DFT results

crystal & space group & theory & formation energy [eV per atom] \\
\hline
VYN$_2$ & P6$_3$/mmc, No. 194 & MACE-MPA-0 (machine-learned potential) & -1.17 \\